DFT results

the gas-phase protolysis SiCl(CH3)3 + HBr → SiBr(CH3)3 + HCl; ωB97X-D3(BJ); ΔS‡(298 K, 1 bar) relative to separated reactants on the singlet surface: -138.1 J/(mol K); zero-point energy correction to the activation enthalpy from separated reactants (singlet pathway): 1.6 kJ mol⁻¹
the gas-phase abstraction SnCl2 + GeH3 → SnCl + GeH3Cl; ωB97X-D3(BJ); activation entropy ΔS‡ at 298 K and 1 bar for the doublet pathway from isolated reactants: -147.7 J/(mol K); ZPE correction to the doublet barrier height measured from the isolated reactants: 7.9 kJ mol⁻¹
oxidative addition reaction Co(CO)₃ + CH₃OH → CoH(CH₃O)(CO)₃ in the gas phase; ωB97X-D3(BJ); activation entropy ΔS‡ at 298 K and 1 bar for the doublet pathway from isolated reactants: -148.3 J/(mol K); ZPE correction to the doublet barrier height measured from the isolated reactants: -9.4 kJ mol⁻¹
gas-phase abstraction pathway from AlH(CH₃)₂ + Br to AlH(CH₂)(CH₃) + HBr; ωB97X-D3(BJ); activation entropy ΔS‡ at 298 K and 1 bar for the doublet pathway from isolated reactants: -107.4 J/(mol K); ZPE correction to the doublet barrier height measured from the isolated reactants: -13.2 kJ mol⁻¹
protolytic elimination of CH₄ from SiClI(CH₃)₂ + HI to form SiClI₂CH₃ in the gas phase; ωB97X-D3(BJ); ΔS‡(298 K, 1 bar) relative to separated reactants on the singlet surface: -151.9 J/(mol K); zero-point energy correction to the activation enthalpy from separated reactants (singlet pathway): 7.1 kJ mol⁻¹
the gas-phase ligand exchange Al(CH3)2Cl + BBr3 → Al(CH3)BrCl + BBr2CH3; ωB97X-D3(BJ); ΔS‡(298 K, 1 bar) relative to separated reactants on the singlet surface: -184.4 J/(mol K); zero-point energy correction to the activation enthalpy from separated reactants (singlet pathway): 4.3 kJ mol⁻¹
protolytic elimination of HCl from MoCl₄ + CH₃CH₂OH to form Mo(CH₃CH₂O)Cl₃ in the gas phase; ωB97X-D3(BJ); ΔS_act at 298 K and 1 bar (triplet PES, separated reactants as reference): -163.2 J/(mol K); zero-point correction to the triplet barrier height measured from the separated reactants: -8.9 kJ mol⁻¹
the gas-phase ligand exchange SnH3(CH3) + BH3 → SnH4 + BH2CH3; ωB97X-D3(BJ); ΔS‡(298 K, 1 bar) relative to separated reactants on the singlet surface: -140.9 J/(mol K); zero-point energy correction to the activation enthalpy from separated reactants (singlet pathway): 13.6 kJ mol⁻¹
protolytic elimination of HBr from BBr₃ + (CH₃)₃CNH₂ to form BBr₂NHC(CH₃)₃ in the gas phase; ωB97X-D3(BJ); ΔS‡(298 K, 1 bar) relative to separated reactants on the singlet surface: -174.6 J/(mol K); zero-point energy correction to the activation enthalpy from separated reactants (singlet pathway): -0.2 kJ mol⁻¹
the gas-phase abstraction GeH4 + NH2 → GeH3 + NH3; ωB97X-D3(BJ); activation entropy ΔS‡ at 298 K and 1 bar for the doublet pathway from isolated reactants: -100.8 J/(mol K); ZPE correction to the doublet barrier height measured from the isolated reactants: 3.6 kJ mol⁻¹
protolytic elimination of HCl from Ta(CH₃)₃Cl₂ + CH₃SH to form Ta(CH₃S)(CH₃)₃Cl in the gas phase; ωB97X-D3(BJ); ΔS‡(298 K, 1 bar) relative to separated reactants on the singlet surface: -170.3 J/(mol K); zero-point energy correction to the activation enthalpy from separated reactants (singlet pathway): -2.0 kJ mol⁻¹
metathesis reaction WH(O)F₃ + AlH₃ → WH₂(O)F₂ + AlH₂F in the gas phase; ωB97X-D3(BJ) (ωB97X-V for some structures); ΔS‡(298 K, 1 bar) relative to separated reactants on the singlet surface: -148.3 J/(mol K); zero-point energy correction to the activation enthalpy from separated reactants (singlet pathway): 11.4 kJ mol⁻¹